amorphous In-Ga-Zn oxide (In:Ga:Zn = 2:3:1), O atom (bonded to 1 Ga and 2 Zn; 2.76 Å from the defect) at an O vacancy holding one H (charge -1; as H on metal; the missing O was bonded to 2 In and 1 Ga; nearest metals In at 1.6 Å, Ga at 2.4 Å, In at 2.4 Å, Ga at 2.8 Å and Zn at 3.1 Å) | HSE06 on r2SCAN geometries (remark: such values missed their lab check; a learned potential made the glass; metals trap two of the electrons, and in HSE06 such forms are almost never as stable as charge +1) | ¹⁷O C_Q 5.63 MHz
m-hafnium oxide, carbon atom occupying an oxygen lattice site complexed with a silicon atom occupying a hafnium lattice site, O site, CN = 4 (Hf), d_avg = 2.20 Å, M = 0 μB (q = +2), 1 μB (q = +1), metastable at q = +2 | HISS (remark: it has rearranged away from the named sites; one charge is never the lowest (negative U); the host also self-traps holes; such values missed their lab check) | PL FWHM (0 K, hole capture, initial charge +1) 0.57 eV
aqueous conversion of [Fe(C4H2O4)(H2O)4]⁺ (octahedral, sextet, ligand bound by 2 carboxyl O) to [Fe(C4H3O4)(OH)(H2O)3]⁺ (octahedral, sextet, ligand bound by 2 carboxyl O, protonated at carboxyl O), balanced by liquid water; ligand, in any protonation state: maleate | r2SCAN-D4/SMD//B3LYP-D4 with no outer waters (remark: not checked against measurements) | standard Gibbs free energy change at 25 °C 7.1 kJ mol⁻¹
SiCl(CH3)3 + OH → SiCl(CH2)(CH3)2 + H2O TS (abstraction, gas phase), doublet pathway | ωB97X-D3(BJ) | interatomic distance R(C-H) of the cleaving bond 1.22 angstrom | C-H Mayer bond order (breaking bond) 0.65 | incipient O–H bond distance 1.31 angstrom | MBO(O···H) for the bond being formed 0.39
the aqueous cleavage of the Si-O bond of Si(OH)2-O in the ring Si(OH)2O(SiH2O)2 (a cluster model of strained SiO2) by HF2⁻ with NH4⁺, 3 further explicit waters, etchant at 1 mol/L, its parts already together, associative path | ωB97M-V/SMD//B3LYP-D4 (remark: this method missed its lab check) | G(reactant complex) − G(separated reactants) at 25 °C 9.8 kJ mol⁻¹ | G(TS1) − G(separated reactants) for Si–F bond formation with H transfer at 25 °C 39.4 kJ mol⁻¹ | ΔG(separated reactants → intermediate adduct) at 25 °C 26.0 kJ mol⁻¹ | ΔG‡ of TS2 (Si–O scission with 2 H transfers, 25 °C) measured from the separated reactants 54.8 kJ mol⁻¹ | G_rel of the product complex (25 °C, reference: infinitely separated reactants) 0.9 kJ mol⁻¹
disilicon dinitride oxide (Si2N2O) (Cmc21, orthorhombic), carbon atom occupying a nitrogen lattice site complexed with a phosphorus atom occupying a silicon lattice site, charge -1, spin 1/2, about C1 symmetry, nucleus: N with 2 Si at 1.68 to 1.70 Å and 1 P at 1.86 Å, 1.86 Å from the atom with the most spin | HSE06 (remark: this charge is never the stable one) | local p-channel spin population (PAW-sphere projection) 0.112 electrons
a shorted capacitor of polar (Pca21) Hf0.5Zr0.5O2 (111) between Ru(0001) electrodes, 6 cation planes thick, ordered alloy, hcp Ru strained to fit the film, abrupt single-domain model, polarization counted from cubic fluorite, with Zr in place of all the outermost cations at its top interface, polarized away from the top interface | LDA on r2SCAN+rVV10 geometries (remark: not checked against measurements) | top-interface n-type SBH change from its stoichiometric value 0.02 eV
Nb4N3 (I4/mmm, tetragonal), Ca in solid solution, chemical-potential range limited by precipitation of the pure elements or by vacancies forming spontaneously, without other compounds as competing phases | optB86b-vdW on r2SCAN geometries (remark: the same calculation in r2SCAN missed its lab check) | equilibrium activation energy for diffusion by the Nb vacancy mechanism, relative to its most stable site (Nb-rich limit) 5.39 eV | activation energy for Nb-vacancy-mediated diffusion at equilibrium under N-rich conditions, referenced to the most stable site 3.38 eV